First-principles data

Crystal, System, Functional, Remark, Stable charge with the Fermi level at the VBM of 4H-SiC [e], Stable charge with the Fermi level at the CBM of 4H-SiC [e]
interstitially incorporated O close to where the SiO₂ film meets the 4H-SiC(11̄00) substrate, "5.5 Å deep in the 4H-SiC at interface 2, 0 charge state bonded to 1 C + 1 Si, -2 charge state bonded to 4 Si", HSE06 hybrid DFT, one site in one model; shallow levels aren't counted; its depth differs with its charge, 0.00, -2